{"compound": "interstitial N atom at the Σ11 (113)[11̄0] symmetric tilt boundary of fluorite-structured NiSi₂", "system": "one segregated atom for every 0.72 nm² of boundary", "method": "PBEsol", "remark": "not checked against measurements", "Rice-Wang change in cleavage work per impurity atom (negative when embrittling), impurity left in place on cleavage [eV]": -0.52}
{"compound": "W at the Cu/β-Si₃N₄ coincidence phase boundary, (111) plane of Cu against (0001) plane of β-Si₃N₄", "system": "0.50 nm² of interface per solute atom, surface cell ratio 9:1, relative rotation 0°, residual Si₃N₄ strain -0.3% / -0.3%", "method": "r2SCAN", "remark": "this method missed its lab check; an idealized interface, with no sites tried inside the Si3N4; the conductor would break within itself first; the fracture surfaces are metastable", "effect of solute on work of separation, per solute atom, Rice-Wang (positive = cohesion-enhancing, negative = embrittling), Cu-side fracture surface carrying the solute [eV]": 0.64, "ΔW_sep per unit area, solute staying with the Cu slab on separation [J m-2]": 0.21}